{"compound": "tetragonal NaIn3Sb2Te2", "space_group": "P-4m2", "method": "r2SCAN+SOC", "ΔEf [eV atom⁻¹]": -0.5}
{"compound": "tetragonal BaIrZn3", "space_group": "I4mm", "method": "DFT-PBEsol", "ΔEf [eV atom⁻¹]": -0.1}
{"compound": "hexagonal Nb4C2PS", "space_group": "P-6m2", "method": "DFT-HSE06", "remark": "doubtful: it includes the strain energy of another functional's geometry", "ΔEf [eV atom⁻¹]": -1.0}
{"compound": "Ti3Li", "space_group": "P4/mmm", "method": "RPA@r2SCAN", "ΔEf [eV atom⁻¹]": 0.2}
{"compound": "orthorhombic KRbMg2Ag2Te4", "space_group": "C222", "method": "SCAN", "ΔEf [eV atom⁻¹]": -0.9}
{"compound": "monoclinic Cs2SrSn2Se2S2", "space_group": "C2/m", "method": "SCAN", "remark": "doubtful: it includes the strain energy of another functional's geometry", "ΔEf [eV atom⁻¹]": -1.2}
{"compound": "tetragonal Ba2Ag2SeTeH2", "space_group": "P4mm", "method": "DFT-PBEsol", "ΔEf [eV atom⁻¹]": -0.8}
{"compound": "orthorhombic BeHgZnS3", "space_group": "Imm2", "method": "DFT-HSE06", "ΔEf [eV atom⁻¹]": -0.7}
{"compound": "triclinic Ag2Hg2P2Se3S5", "space_group": "P1", "method": "DFT-r2SCAN", "ΔEf [eV atom⁻¹]": -0.3}
{"compound": "orthorhombic Lu2Ni2Ga", "space_group": "Immm", "method": "SevenNet-l3i5 (machine-learned potential)", "ΔEf [eV atom⁻¹]": -0.6}
{"compound": "stannite copper zinc silicon sulfide", "space_group": "I-42m", "method": "vdW-DF2", "ΔEf [eV atom⁻¹]": -0.7}
{"compound": "orthorhombic ordered Sr0.75Ca0.25O", "space_group": "Cmmm", "method": "DFT-HSE06", "remark": "doubtful: it includes the strain energy of another functional's geometry", "ΔEf [eV atom⁻¹]": -2.8}
{"compound": "monoclinic PtPdIn", "space_group": "C2/m", "method": "MACE-MPA-0 (machine-learned potential)", "ΔEf [eV atom⁻¹]": -0.5}
{"compound": "rhombohedral FrRb2Ag3P2", "space_group": "R-3m", "method": "DFT-r2SCAN", "ΔEf [eV atom⁻¹]": -0.4}
{"compound": "tetragonal Mg9InGa2", "space_group": "P4/mmm", "method": "SevenNet-0 (machine-learned potential)", "ΔEf [eV atom⁻¹]": -0.1}
{"compound": "rhombohedral HgGeCl6", "space_group": "R-3", "method": "DFT-PBEsol", "ΔEf [eV atom⁻¹]": -0.7}